First-principles data

[r2SCAN with semicore states] a-InGaZnO₄ at a low density of 5.53 g/cm³, O atom (bonded to 3 Ga at 1.85 to 2.02 Å), defect-free, melt-quenched sample 8 (remark: such values missed their lab check; a learned potential made the glass): ¹⁷O quadrupole coupling constant (C_Q) = 5.42 MHz
[rev-vdW-DF2] NH₂ on Ru(0001) in the presence of preadsorbed EtCp (1.9 ligands/nm²), surface cell area 1.59 nm²: net adsorbate charge (Bader partitioning of the electron density) = -0.37 e, adsorption-induced work function change = -0.13 eV, wavenumber of the stiffest harmonic adsorbate mode = 3413 cm⁻¹
[LC-ωPBE-D3(BJ)/SMD//B3LYP-D4 with no outer waters] aqueous complex formation ([Mn(H₂O)₆]^2+ + CH₂N₅^- = [Mn(CH₂N₅)(H₂O)₅]^+ + H₂O), ligand, in any protonation state: 5-aminotetrazolate (remark: the same calculation in ωB97M-V/SMD missed its lab check; the method's mean absolute error on like measurements is 8.8 log units): log K for binding at 25 °C = 4.7
[DD-RSH-CAM] alpha-TeO₂ [P4₁2₁2], point defect Taᵢ (remark: this charge state isn't settled): nearest-neighbour distance dNN of Ta (neighbour: O), charge +5 = 1.86 Å, nearest-neighbour distance dNN of Ta (neighbour: O), charge +3 = 1.79 Å, nearest-neighbour distance dNN of Ta (neighbour: O), charge +1 = 1.83 Å